First-principles data

orthorhombic Ag2BiAlS4 (#31)
functional: r²SCAN
Ag 4d PDOS per atom integrated over occupied states: 9.8
occupied Ag 4d band center relative to the valence band maximum: -2.87 eV
Bi 6s PDOS per atom integrated over occupied states: 1.9
occupied Bi 6s band center relative to the valence band maximum: -10.50 eV
Bi 6p PDOS per atom integrated over occupied states: 2.2
Al 3p PDOS per atom integrated over occupied states: 1.6

orthorhombic Ca3Y3Pd4 (#38)
functional: r²SCAN
perceptual lightness L*: 79
a* coordinate in CIELAB color space: -1
yellowness (b*): 9
CIE 1976 a,b chroma: 9